r2SCAN+rVV10 run on amorphous phase of InGaZnO4, reaction Ga-O + H2O → Ga-OH + H-O of one molecule with one Ga-O bond, at one 1.87 Å bond picked as typical, with the attacked Ga bonded to 5 O, and the leaving O to 1 Ga, 2 Zn and 1 In at angles of 103°, 106° and 131° to the bond, at the transition state (remark: a learned potential made the glass; other bonds change too; the attacked bond doesn't fully break) finished: net Bader charge of the gallium atom under attack = 1.95 e, partial charge (Bader) on the leaving O = -1.31 e, AIM charge on the oxygen atom from the reactant molecule = -1.33 e, q_Bader(transferred H) = 0.61 e